DFT results

formula & space group & method & average DOS within approximately ±0.4 eV of the Fermi level [states/eV per atom] \\
\hline
Ru-Ir-Cu-Al compound RuIrCu$_{4}$Al$_{6}$ & P2/m, No. 10 & GGA-PBEsol & 0.365 \\